[r²SCANh] C3Si (space group Pmma, No. 51), biaxially strained by +4.5% in the (001) plane: computed band gap = 1.57 eV
[AK13] LiHg2TlTe4 (space group Fmm2, No. 42): computed band gap = 0.80 eV
[r²SCAN+D3(BJ)] C10H24P2O4 (space group C2/m, No. 12), under uniaxial strain of +1% in the [001] direction: computed band gap = 3.73 eV
[rVV10] ScSb5Te9 (space group P3m1, No. 156): computed band gap = 0.21 eV
[HSE12s] AlGa3Sn4O14 (space group P1, No. 1): computed band gap = 3.71 eV
[PBE0] B4AlP3As2 (space group Imm2, No. 44): computed band gap = 2.01 eV
[v2-sregTM] HfZrTaSe6 (space group P3m1, No. 156): computed band gap = 0.00 eV
[HISS] Hf3VCo4 (space group P4/mmm), -1% biaxial strain in the (001) plane: computed band gap = 0.00 eV
[DD-RSH-CAM] SrZrSbPO8 (space group Cm): computed band gap = 7.07 eV
[HSE06] HgCd3Zn4Te8 (space group R3m, No. 160), [0001], [1-100] shear strain component = +1.2%: computed band gap = 1.36 eV
[vdW-DF-cx] Y2P (space group P4/nmm): computed band gap = 0.00 eV
[HSE06] pyrochlore-type In2Si2O7, (001) in-plane biaxial strain of +2%, no out-of-plane cell relaxation: computed band gap = 3.38 eV
[HSE06] Ba3NiRu2Ir3As6 (space group F222), +2.4% biaxial strain in the (100) plane, other dimensions held: computed band gap = 0.00 eV
[HSE06] KNaSrCaI6 (space group R3, No. 146), +2% uniaxial deformation along [11-20], cell otherwise fixed: computed band gap = 5.13 eV
[HSE06] Ga3AlP2SbAs (space group P1, No. 1), under 4 GPa: computed band gap = 1.13 eV
[LAK] TaNb9 (space group P4/mmm), +2% biaxial strain in the (001) plane, other dimensions held: computed band gap = 0.00 eV